r²SCAN gives tetragonal intermetallic Zr3Co2Rh [P4/mmm] a shear modulus of 58.3 GPa, a Young's modulus of 155 GPa, a Poisson ratio of 0.33, a volumetric mass density of 8.08 g/cm^3, a bulk modulus of 148 GPa and an AU of 0.03.